First-principles data

With r²SCAN, we obtain for ordered AgHg<sub>0.5</sub>Zn<sub>0.5</sub>Cl<sub>2</sub> in I-42m (remark: without LO-TO splitting) a highest-frequency Γ mode without LO–TO splitting of 282 cm^-1.